compound, space group, functional, result
AgNi3O2F6, #164, r²SCAN+U, volume per atom 12 Å³ per atom
NASICON-type Na4Fe2(PO4)3, -, r²SCAN+U, B0 100 GPa
Mg5GaSn, #123, r²SCAN, ρλ product along the least favorable axis 21.9 ×10⁻¹⁶ Ω m²
C16H24N6O8, #2, r²SCAN+rVV10 shifted to the HSE06 gap, direct absorption onset at α = 1 μm⁻¹ 5.16 eV; calculated onset energy in excess of the band gap Eg 0.18 eV; direct absorption onset at α = 10 μm⁻¹ 5.36 eV; absorption coefficient at 589 nm from direct transitions 0.00 per μm; η_max of an ideal 0.5 μm thick solar cell (direct transitions only) 0.0 %
Tl2ScPuSe4, P2/m, r²SCAN+rVV10 shifted to the HSE06 gap, calculated onset energy in excess of the band gap Eg 0.49 eV; direct absorption onset at α = 10 μm⁻¹ 2.04 eV
La2FeAgN, #123, r²SCAN, "abs. cross section per particle volume (small sphere in water, 400–700 nm) 22 μm²/μm³; abs. cross section per particle volume (small sphere in water, 700–1350 nm) 8.6 μm²/μm³"
YZn3, Cmcm, r²SCAN, orbital-resolved DOS at EF for Y 4d (eV⁻¹ per Y atom) 1.09; orbital-resolved DOS at EF for Zn 3d (eV⁻¹ per Zn atom) 0.010
Sc2PdZn16, #160, r²SCAN, imaginary part of the interband dielectric function at 0.5 eV 144; imaginary part of the interband dielectric function at 0.75 eV 65; imaginary part of the interband dielectric function at 1 eV 39; imaginary part of the interband dielectric function at 1.25 eV 26; imaginary part of the interband dielectric function at 1.5 eV 20; imaginary part of the interband dielectric function at 2 eV 20
CsNa2Li4B7O14, #2, r²SCAN, B–O nearest-neighbor distance 1.33 Å; Li–O nearest-neighbor distance 1.84 Å; Na–O nearest-neighbor distance 2.32 Å; Cs–O nearest-neighbor distance 3.07 Å
ZnNiPtO4, Imma, r²SCAN+U shifted to the HSE06 gap, calculated onset energy in excess of the band gap Eg 0.95 eV; direct absorption onset at α = 10 μm⁻¹ 3.90 eV; absorption coefficient at 589 nm from direct transitions 0.00 per μm; η_max of an ideal 0.5 μm thick solar cell (direct transitions only) 2.7 %
C5H2F2N2O3, #14, r²SCAN+rVV10 shifted to the HSE06 gap, refractive index n (λ → ∞) 1.89; ε_inf 3.59; refractive index n (λ = 589 nm) 2.03; Δn (long-wavelength limit) 0.331; Δn at 589 nm 0.455; reciprocal dispersive power 7.0
YIr2GaB, #63, r²SCAN, ρλ product along the least favorable axis 28.4 ×10⁻¹⁶ Ω m²